Calculations on wolframite-type O4ScTa with GGA-PBE (remark: doubtful) yield a reciprocal of the direction-averaged inverse hole effective mass of 3.175 m_0.

With WC, we obtain for luzonite-type As4GaIn3 [P-43m] a cell volume per atom of 27.3 Å³/atom.

With PBE+rVV10L, we obtain for Br2O2PbZr [P4mm] (remark: doubtful) a reciprocal of the direction-averaged inverse hole effective mass of 1.089 m_0.

With LDA, we obtain for AsIn4PSb2 [I-4] a compression modulus of 55 GPa.

With GGA-PBE, we obtain for an isolated sheet of HfPtSSe3 (remark: doubtful) a VBM depth below vacuum of 5.38 eV.

With GGA-PBEsol, we obtain for an isolated sheet of F2GeI2Sn (remark: doubtful) a VBM depth below vacuum of 5.93 eV.

Calculations on O8Ti3Zr [Immm] (+1% equibiaxial strain in (001)) with rigid-ion Morse (force field) yield a strain energy of 3.824 meV/atom and a direction-averaged in-plane stress σ_ip (positive for tension) of 5.418 GPa.

With GGA-PBE, we obtain for GaIn2P3 [Cm] (remark: doubtful) an ε_s of 13.8.

Calculations on C2HfN2Nb2Ti [P3m1] ([11-20] axis strained uniaxially by +2%) with r²SCAN yield a DOS near E_F (about ±0.2 eV) of 0.196 states/eV per atom, a strain energy of 6.166 meV/atom and a uniaxial stress σ (positive in tension) of 9.146 GPa.

Calculations on CNb [F-43m] with LDA yield a DOS near E_F (about ±0.2 eV) of 0.502 states/eV per atom and an average band velocity magnitude at E_F of 5.328 10⁵ m/s.

With rVV10, we obtain for CS2Ti2 [I4/mmm] an E_f of -0.82 eV per atom.

With GFN1-xTB (tight binding), we obtain for Ge3Sn [P-3m1] (+1.6% equibiaxial strain in (0001)) (remark: without LO-TO splitting) a top zone-centre optical mode of 238 cm⁻¹.